{"formula": "palladium monosilicide (PdSi)", "sg": "Pnma, orthorhombic", "case": "isolated 1.12 nm thick (100) slab, 16-atomic-layer slab, both surfaces Si-terminated, unrelaxed spacing of 0.97 Å to the subsurface Pd layer, T = 300 K, transport along [010]", "xc": "r2SCAN", "remark": "not checked against measurements", "ballistic conductance per width G/W at -0.2 eV relative to the Fermi level [G₀/nm]": 6.67, "ballistic conductance per width G/W at -0.1 eV relative to the Fermi level [G₀/nm]": 6.47, "ballistic conductance per width G/W at +0.1 eV relative to the Fermi level [G₀/nm]": 5.70, "ballistic conductance per width G/W at +0.2 eV relative to the Fermi level [G₀/nm]": 5.27}
{"formula": "H-decorated V_Si near the Si3N4/Si(001) interface", "case": "at a depth of 3.8 Å in the Si from interface 1", "xc": "HSE06", "remark": "one site in one model; the passivant doesn't stay bonded at the defect; includes a wider rearrangement of the stack; this method missed its lab check", "E_t − E_v (+1/0), Si [eV]": 0.77}
{"formula": "bare α-Al2O3(0001)", "case": "surface Al atom (bonded to 3 O, and to Cl of the adsorbate; 0.4 Å above the adsorbate-free surface's top heavy atom; Al-O 1.71 to 1.81 Å, Al-adsorbate Cl 2.23 Å) beside intact adsorbed SnCl4, coverage 0.73 per nm²", "xc": "r2SCAN ΔSCF on r2SCAN+rVV10 geometries", "remark": "its lab check passed, but had no case like this; partly dissociated, with a bond stretched by over 18%; its calibration, in a metal, may not carry over; at best metastable, as a reacted form is lower", "BE(Al 2p3/2) relative to E_vac of the surface prior to adsorption (single-line experimental calibration) [eV]": 78.84}
{"formula": "oxygen interstitial (O_i) in a-In-Ga-Zn-O with In:Ga:Zn = 10:1:1", "case": "site hosting a peroxo group at defect charge 0, each O bound to two In (2.17, 2.21 Å for one and 2.16, 2.24 Å for the other), Fermi level at the bottom of the conduction band, with respect to 1/2 O2", "xc": "r2SCAN", "remark": "a learned potential made the glass; not checked against measurements, and a related check on crystals missed; one site in one model; includes a lasting rearrangement of the glass", "E_form, charge state 0 [eV]": 0.34}